Calculated properties

GGA-PBE predicts that Cd substituting for Li in LiF2H (space group R-3m) (1 in 16) has a total spin moment per cell of 1 Bohr magnetons and a maximum local spin moment of 0.237 Bohr magnetons.
r2SCAN+D3(BJ) predicts that ZnNa6S4 (space group P63mc, No. 186) (remark: doubtful: it includes the strain energy of another functional's geometry) has a formation energy of -1.32 eV/atom.